Computed values

| Formula | System | Theory | Migration barrier (in all three dimensions) [eV] |
|---|---|---|---|
| zincblende zinc(II) selenide | Co hopping between interstitial positions, singly positive, unpaired electrons: 2 | DFT (r2SCAN) | 0.53 |